Computed values

Formula	Space group	Theory	Calculated direct gap Eg^dir [eV]
NiP4Si5	I-4	hybrid DFT (HSE06)	1.37